Calculated properties

formula & space group & experiment & theory & ΔHf [eV/atom] \\
\hline
orthorhombic BaF2 & Pnma, no. 62 & BaF2 (Fm-3m): formation enthalpy -287.9 kcal/mol, or -4.162 eV/atom (298 K) & r2SCAN & -4.2 \\
CaAg2Te2 & P-3m1 & - & r2SCAN+rVV10 & -0.8 \\
ZrI3 & P63/mcm, no. 193 & formation enthalpy -431 kJ/mol (hexagonal) & r2SCAN+D3 & -1.1 \\
Sc6Pd16Sn7 & Fm-3m, no. 225 & - & r2SCAN & -0.7 \\
Li4Zn3S5 & P-4m2, no. 115 & - & r2SCAN & -1.2 \\
KY2PS2 & P-3m1, no. 164 & - & r2SCANh & -2.1 \\
Rh3Ge2 & P-3m1 & - & r2SCAN & -0.5 \\
Ba4Sr5Mn8TiO27 & R3m, no. 160 & - & r2SCAN & -2.7 \\